First-principles data

Within r2SCAN, a neutral Zr vacancy in cubic Cu4NiZr (F-43m) (24-atom cell) is found to have a mean radial shift ⟨Δr⟩ of the defect's first neighbours (negative if inward) of 0.017 Å and a maximum host-atom displacement Δr_max of 0.177 Å. the CsCl-type NpTe (110) surface (10.4 Å film) was studied in PBEsol, where its specific surface energy equals 0.76 J/m2. hexagonal MoTe2 (P-6m2) was studied in HSE06, where its calculated maximum bandgap in the neighbourhood of the Fermi energy equals 1.265 eV and its calculated energy separation between the highest filled and lowest empty states equals 1.265 eV. In the lab, MoTe2 (2H, P63/mmc) shows a band gap of 1.0 eV (bulk, indirect). Within LDA, the (001) surface of HfTiGe (I4/mmm) (7.4 Å film) is found to have a workfunction of 3.62 eV. Within PBEsol, Fe3Pt2Ni (P4/mmm) is found to have a DOS near E_F (about ±0.2 eV) of 0.696 states/eV per atom, a degree of spin polarisation around E_F of -45.45 %, a shear modulus (VRH average) of 110.6 GPa, a Hill Young's modulus E_H of 285.1 GPa, an elastic tensor component C11 of 437.4 GPa and an elastic tensor component C12 of 84.70 GPa. Within HISS, ZrTiMo2C4 (C2/m) is found to have a DOS near E_F (about ±0.2 eV) of 0.227 states/eV per atom. Within PBEsol, neutral interstitial H in trigonal CsO8S2V (P-3) (36-atom cell) is found to have a total spin magnetic moment of the cell of 7 μ_B and a maximum atom-resolved spin moment of 1.849 μ_B. Within LDA, W substituting for Ta in TaGe2 (P3212) (1 in 9) is found to have a DOS near E_F (about ±0.4 eV) of 0.324 states/eV per atom.